- orthorhombic Al2Ga2As2O9 [Pbam], vanadium incorporated on the arsenic sublattice: r2SCAN with HSE06 band edges transition level above valence band (+2/+1) 0.69 eV, transition level below conduction band (+2/+1) 4.30 eV, transition level above valence band (+1/0) 1.77 eV, transition level below conduction band (+1/0) 3.23 eV, transition level above valence band (0/-1) 3.70 eV, transition level below conduction band (0/-1) 1.30 eV
- tetragonal CdMgSe2 [P-4m2], Al_Mg center: HSE06 transition level above valence band (+1/0) 2.46 eV, transition level below conduction band (+1/0) 0.04 eV